Rh(CH2CHCH2)2* → Rh(CH2CHCH2)(CH2CHCH)* + H* on Al/Rh-terminated RhAl(110); optB88-vdW//rev-vdW-DF2 (remark: this method puts whole depositions too far uphill); energy of reaction with all species adsorbed separately -0.47 eV
hydrogenated amorphous silicon carbonitride (SiCN:H) with 21% H (modelled as Si46N32C26H28), reaction Si-N + HF → Si-F + H-N of one molecule with one Si-N bond, at one 1.79 Å bond picked for a low product, with the attacked Si bonded to 1 H and 3 N, and the leaving N to 3 Si at angles of 89° and 120° to the bond; r2SCAN on r2SCAN+rVV10 geometries (remark: the same calculation in r2SCAN+rVV10 missed its lab check on reaction energies; the glass is a bond-switching model; this glass's gap and easiest reactions may be those of defects); overall reaction energy from the free gas molecule and guest-free glass to the product (negative if downhill) -2.04 eV
splitting of surface-bound SiOC(CH3)(CHC(CH3)(O)) into surface-bound acac and one Si adatom on the (10-11) face of Ru, acac: acetylacetonate; optB88-vdW//rev-vdW-DF2 (remark: not checked against measurements); energy of reaction with all species adsorbed separately -0.39 eV
the reaction CH3OH* + I* → CH3O* + HI* on Mo(321); optB88-vdW//rev-vdW-DF2 (remark: not checked against measurements); energy of reaction with all species adsorbed separately 0.70 eV
the reaction SiH2F* → SiHF* + H* on Ni/Si-terminated NiSi(111); rev-vdW-DF2 (remark: not checked against measurements); energy of reaction with all species adsorbed separately -0.55 eV
the reaction SiIOC(CH3)(CHC(CH3)(O))* → acac* + SiI* on Si-terminated IrSi(011) (axes b < a < c), acac: acetylacetonate; rev-vdW-DF2 (remark: not checked against measurements; an adsorbate has partly split); energy of reaction with all species adsorbed separately 0.73 eV
Cu2O(100) model of the Cu native oxide, with 5.6 bridging OH sites per nm², reaction O-[C6H11]* + Hf(NMe2)4 → O-Hf(NMe2)3* + [C6H11]NMe2 (Hf(NMe2)4 = tetrakis(dimethylamido)hafnium) at a full inhibitor layer of 3-hexyne (bound by hexyne + H* → C6H11*; 2.8 per nm²), slab cell with a surface area of 1.43 nm²; HSE06-D3(BJ)//r2SCAN+rVV10 (remark: not checked against measurements); reaction energy to the adsorbed products, relative to the separated reactants 2.54 eV; net reaction energy with reactants and products at infinite separation -0.52 eV
InN(11-20) clean surface, reaction Mg (adatom) + In (top layer) → Mg (top layer) + In (adatom) (an adatom's exchange into the top layer), lateral cell area of 1.40 nm²; RPBE//r2SCAN+rVV10 (remark: not checked against measurements); reaction energy (negative = exothermic) -1.28 eV
the reaction SiBrN(CH3)2* → N(CH3)2* + SiBr* on Si-terminated TaSi2(10-12); r2SCAN+rVV10//rev-vdW-DF2 (remark: not checked against measurements); energy of reaction with all species adsorbed separately -0.27 eV
methylated amorphous SiO2 with 2.8 Si-CH3/nm² and 1.4 OH/nm² (model of SiOCH), reaction O-H* + Ta(NtBu)(NMe2)3 → O-Ta(NHtBu)(NMe2)3* (Ta(NtBu)(NMe2)3 = (tert-butylimido)tris(dimethylamido)tantalum), slab cell with a surface area of 1.45 nm²; rev-vdW-DF2//r2SCAN+rVV10 (remark: not checked against measurements; one patch of a glass that a learned potential made; the slab may have a lower form); reaction energy to the adsorbed products, relative to the separated reactants -1.83 eV
surface reaction Al(C2H5)2(ads) + TiF4(ads) → Al(C2H5)2F(ads) + TiF3(ads) on Al-terminated Al3Ti(110); optB88-vdW//rev-vdW-DF2 (remark: this method puts whole depositions too far uphill); energy of reaction with all species adsorbed separately 0.55 eV
otherwise clean (11-20)-oriented GaN surface, reaction C2H5* + H* → C2H6(g) (recombinative desorption) at two bonded surface atoms (Ga-C2H5 and N-H), lateral cell area of 1.14 nm²; r2SCAN+rVV10 (remark: not checked against measurements); overall reaction energy, products separated 0.95 eV; energy change of reaction up to the adsorbed products 0.56 eV; E_des of the gaseous product 0.39 eV
decomposition CH2N* → CH2* + N* over Si-terminated PtSi(011), indexed with b < a < c; RPBE//rev-vdW-DF2 (remark: not checked against measurements; the surface itself rearranges); energy of reaction with all species adsorbed separately 1.35 eV
bare platinum(111), reaction [C2H5O]* + Ru(tmm)(CO)3 → [C2H5O]Ru(tmm)(CO)2* + CO (Ru(tmm)(CO)3 = tricarbonyl(trimethylenemethane)ruthenium) at a full inhibitor layer of ethanol (bound by EtOH → C2H5O* + ½ H2; 4.2 per nm²), slab cell with a surface area of 1.67 nm²; r2SCAN+rVV10 (remark: not checked against measurements; the reference layer relaxed to a lower form); reaction energy to the adsorbed products, relative to the separated reactants 0.87 eV; net reaction energy with reactants and products at infinite separation 1.10 eV
the reaction NbI5* + SiI3* → NbI4* + SiI4* on Si-terminated NbSi2(10-12); rev-vdW-DF2 (remark: this method puts whole depositions too far uphill; the surface itself rearranges); energy of reaction with all species adsorbed separately 0.24 eV
reaction Zn(iPr-amd)(C2H5)* → Zn(C2H5)* + iPr-amd* on Cu(111), iPr-amd: N,N'-diisopropylacetamidinate; RPBE//rev-vdW-DF2 (remark: this method puts whole depositions too far uphill); energy of reaction with all species adsorbed separately -0.61 eV
amorphous Si40O40N18C10H14 cell representing SiOCN with 11 at.% H, reaction Si-C + HF → Si-F + H-C of one molecule with one Si-C bond, one bond chosen as representative, 1.84 Å long, coordination 1 O + 3 C at the attacked Si and 2 H + 2 Si at the leaving C, angles to the bond at that C 105°, 109°, 114°; rev-vdW-DF2 on r2SCAN+rVV10 geometries (remark: the same calculation in r2SCAN+rVV10 missed its lab check on reaction energies; the glass is a bond-switching model); overall reaction energy from the free gas molecule and guest-free glass to the product (negative if downhill) -0.64 eV
elementary step CNH* + * → CN* + H* on tetragonal MoSi2(112) with Si termination; rev-vdW-DF2 (remark: not checked against measurements); energy of reaction with all species adsorbed separately -0.12 eV
hydroxylated m-ZrO2(-111) surface (4.5 bridging OH/nm²), reaction O-H* + MoO2Cl2 → O-MoO2Cl* + HCl at a full inhibitor layer of butylphosphonic acid (bound by BuPO3H2 + OH* → PC4H10O3* + H2O; 4.5 per nm²), less one molecule per cell,, slab cell with a surface area of 1.33 nm²; r2SCAN+rVV10 (remark: not checked against measurements; the reference layer relaxed to a lower form); net reaction energy with reactants and products at infinite separation 0.36 eV
amorphous Al2O3 with 7.2 OH per 100 Å² of surface, reaction [C4H7O2]* + Mo(CO)6 → [C4H7O2]Mo(CO)5* + CO at a full inhibitor layer of butanoic acid (bound by nPrCOOH + OH* → C4H7O2* + H2O; 4.5 per nm²), less one molecule per cell,, slab cell with a surface area of 1.11 nm²; rev-vdW-DF2//r2SCAN+rVV10 (remark: not checked against measurements; one patch of a glass that a learned potential made; the reference layer relaxed to a lower form; the slab has a lower form); reaction energy to the adsorbed products, relative to the separated reactants 0.60 eV; net reaction energy with reactants and products at infinite separation 0.63 eV
amorphous HfO2 with 6.7 OH per 100 Å² of surface, reaction OH* + EtOH → OEt* + H2O (EtOH = ethanol), slab cell with a surface area of 1.19 nm²; optB88-vdW//r2SCAN+rVV10 (remark: not checked against measurements; one patch of a glass that a learned potential made); reaction energy to the adsorbed products, relative to the separated reactants -1.01 eV; net reaction energy with reactants and products at infinite separation -0.09 eV; product desorption energy 0.91 eV
dissociation step HCl(a) → Cl(a) + H(a) on Ni2Si(100) (δ phase, Ni termination, b < a < c); r2SCAN+rVV10//rev-vdW-DF2 (remark: not checked against measurements); energy of reaction with all species adsorbed separately -1.16 eV
reaction of adsorbed WCl5 with adsorbed AlH3Cl to form adsorbed WHCl5 and AlH2Cl on W(110); RPBE//rev-vdW-DF2 (remark: this method puts whole depositions too far uphill; a pose with a barely broken bond is lower); energy of reaction with all species adsorbed separately 1.06 eV
reaction TiCp(NH)Cl* → Ti(HCl)CpN* on N/Ti-terminated TiN(100); rev-vdW-DF2 (remark: this method puts whole depositions too far uphill); energy of reaction with all species adsorbed separately 6.46 eV